Computed values

MgZr2Ir2 (P4/mbm) / r²SCAN / R at λ = 450 nm 51 % / R at λ = 550 nm 47 % / R at λ = 633 nm 46 % / R at λ = 650 nm 47 %
La$_2$Rh$_3$PtGe$_4$ (P$\bar{4}$m2, tetragonal) / r²SCAN / Drude plasma frequency 3.80 eV / RMS Fermi velocity 4.51 ×10⁵ m/s / λ × ρ$_0$ 16.1 ×10⁻¹⁶ Ω m² / ħω_p,min 1.84 eV / maximum Drude plasma frequency 4.47 eV / resistivity scaling figure of merit ρλ for the best axis 11.7 ×10⁻¹⁶ Ω m²